| formula | space group | functional | result |
|---|---|---|---|
| BiInS3 | Cmc21 | r²SCAN+rVV10 | density 5.55 g/cm³; energy above competing phases 69 meV/atom; cohesive energy 3.42 eV/atom |
| Pd2SbTe | P-6m2 | r²SCAN+rVV10 | density 9.15 g/cm³; energy above competing phases 12 meV/atom; cohesive energy 3.95 eV/atom; states at Fermi level 0.48 per eV per atom |